DFT-r2SCAN run on K₂Ti₂O₅(001) surface [#12] finished: ionization potential = 5.31 eV
DFT-r2SCAN run on TbTh₃(221) surface [#221] finished: electron work function = 3.30 eV
HSE06, as a correction to r2SCAN+rVV10 run on SrSb₂O₄(100) surface [#12] finished: IP (HSE06, most stable facet) = 5.72 eV, electron affinity χ calculated with HSE06 = 1.78 eV
derived from the study of a defect (r2SCAN, against HSE06's band edges), and from the study of self-trapping (r2SCAN, with the carrier's self-interaction removed) run on Bi3InO6 [R-3] finished: energy change on substituting a proton for a hole = -0.69 eV